Computed values

## a-HfO2 with an OH site density of 6.7 sites/nm², reaction CoCp(CO)2 → Co(C5H5)(CO)* + CO (CoCp(CO)2 = dicarbonyl(cyclopentadienyl)cobalt), in-plane cell area 1.19 nm², pressure of the gas 10 Pa
transition-state theory on r2SCAN+rVV10 results
remark: this method missed its lab check on sticking probabilities; a higher saddle may lie on the way; one patch of a glass that a learned potential made; other bonds change too; the saddle may be that of another motion
Arrhenius activation energy of the surface reaction starting from the adsorbed state at 250 °C: 1.55 eV
log10(A / s⁻¹) for the reaction from the adsorbed state at 250 °C: 13.1
log10[k(250 °C)/s⁻¹] for the adsorbed precursor state reacting: -1.8
common logarithm of the rate coefficient for the reverse process (per second) at 250 °C: 8.3
log10 of the reaction probability at 250 °C: -10.9